crystal & symmetry & system & method & remark & result \\
\hline
Gd₂B₃C₂ & Cmmm & +0.75% axial strain in the [001] direction & PBEsol+U & - & density of states within about 0.2 eV of the Fermi level 0.290 states/eV per atom; spin polarisation near the Fermi level -3.31 %; largest spin moment on one atom 6.918 μB \\
In₃GaN₄ & R3̄m & 5 GPa & SCAN0 & - & theoretical band gap 2.58 eV \\
CdSc2HfO6 & P-6m2 & - & r2SCAN & - & volume 13.3 Å³ per atom \\
Al₂Ga₃N₃As₂ & C2 & (001) in-plane biaxial strain of +3% & r2SCAN & doubtful & hole mass (harmonic mean over directions) 0.322 m_e \\
CaOF & C2/m & - & r2SCAN & - & volume 13.1 Å³ per atom \\
CuAgHgSiS4 & I-4 & - & LDA & - & volume 19.6 Å³ per atom \\
HfOSe & P4/nmm & (110) in-plane biaxial strain of -2.25% & HLE17 & - & theoretical smallest direct gap 1.232 eV \\
In₂Au₄SbAs & I4/mmm & - & SCAN+rVV10 & doubtful & density of states within about 0.2 eV of the Fermi level 0.411 states/eV per atom \\
C₁₁H₂₄Cl₆In₂Te₂ & P1̄ & - & rVV10 & - & volume 13.2 Å³ per atom \\
Ru₃PtNi₂ & Pmma & - & SevenNet-0 (machine-learned potential) & - & volume 13.4 Å³ per atom \\
Mg₆SeS₂Te₃ & P31m & - & r2SCAN & - & volume 28.4 Å³ per atom \\
NiPdGe2O8 & Imm2 & - & r2SCAN & - & density 6.378 g/cm³; mean distance to the nearest neighbour 1.877 Å; lattice constant a 6.214 Å; lattice constant b 6.243 Å; lattice constant c 5.883 Å; mean distance from the Ge site to its 6 nearest neighbours 1.885 Å \\